Calculated properties

[HSE06@PBE] InGa3Se4 (P3m1): computed minimum direct energy gap = 1.196 eV
[LDA (VWN)] ScAlN2 (Pmmn): computed minimum direct energy gap = 0.827 eV
[GW (G₀W₀@PBE)] cubic SrTiO3 (Pm-3m), +0.8% biaxial strain in the (001) plane: computed minimum direct energy gap = 3.520 eV; vs experiment: unstrained SrTiO3 (cubic perovskite, Pm-3m): smallest direct gap 3.75 eV
[revPBE] rutile MgF2, external pressure of 5 GPa: computed minimum direct energy gap = 7.581 eV; vs experiment: MgF2 (P42/mnm) at ambient pressure: band gap 12.2 eV